First-principles data

Fe3Si4(001) slab [C2/m], 4.4 Å film
functional: r2SCAN
electronic DOS in a window of about ±0.2 eV centered on the Fermi energy: 0.519 states/eV per atom
electron spin polarization in an energy window around EF: -49.37 %
largest local spin magnetic moment μ_spin: 1.956 Bohr magnetons

Mg5AuZn2 [I4/mcm]
functional: PBEsol
electronic DOS in a window of about ±0.4 eV centered on the Fermi energy: 0.306 states/eV per atom
Hill shear modulus: 29.78 GPa
VRH-averaged elastic modulus E: 75.87 GPa
C11: 101.3 GPa
C12: 33.59 GPa
C13: 43.22 GPa

AuCo2Hf2 [P4/mbm]
functional: r2SCAN
formation enthalpy: -0.34 eV atom⁻¹

Au3La2 [I4/mmm]
functional: N12
electronic DOS in a window of about ±0.4 eV centered on the Fermi energy: 0.753 states/eV per atom

La2Ni4P3(100) slab [I-4m2], 7.9 Å film
functional: r2SCAN+rVV10
electronic DOS in a window of about ±0.2 eV centered on the Fermi energy: 0.629 states/eV per atom

As2Ga5P2Sb [C2]
functional: HSE06
theoretical largest gap near EF: 1.676 eV
theoretical highest occupied to lowest unoccupied eigenvalue gap: 1.676 eV

Sc2In2Al3N7 [R-3m]
functional: PET-OMAD-S (machine-learned potential)
C44: 108.3 GPa
Poisson's ratio (Voigt–Reuss–Hill average): 0.255

HfN4NbTa2(11-20) slab [P3m1], 6.0 Å film
functional: LDA
work function: 3.82 eV

F6LiPdRb(11-20) slab [P312], 7.9 Å film
functional: BEEF-vdW
remark: doubtful: it includes the strain energy of another functional's geometry
specific surface energy: 0.82 J/m^2

GeMg2N4Ti [Pmn21]
functional: PBEsol
volume: 12.1 Å³ per atom

IrO4Rb4 [I4/m]
functional: r2SCAN+D3(BJ)-ATM
remark: not the ground state; doubtful
electron band mass: 3.74 mₑ

HfN2Zr(010) slab [Pmmn], 9.0 Å film
functional: r2SCAN
remark: doubtful
electronic DOS in a window of about ±0.2 eV centered on the Fermi energy: 0.341 states/eV per atom

GeSiZr4 [P4/mcc]
functional: r2SCAN
electronic DOS in a window of about ±0.4 eV centered on the Fermi energy: 0.498 states/eV per atom

TaV2W2Si10 [I4/mmm]
functional: PBEsol
formation enthalpy: -0.49 eV atom⁻¹

La2TiN2TeS [I4mm]
functional: PBEsol
theoretical bandgap: 0.19 eV

Hg3Zn5S5Se3 [P3m1], Br substituting for Se (next to 4 Hg), 1 in 9
functional: PET-OMat-S (machine-learned potential)
ΔE_sub: -0.31 eV